DFT results

When rhombohedral FeLiO$_{3}$ in R$\bar{3}$, #148 is calculated with r²SCAN (remark: doubtful), the mean electron effective mass is 6.06 m_e.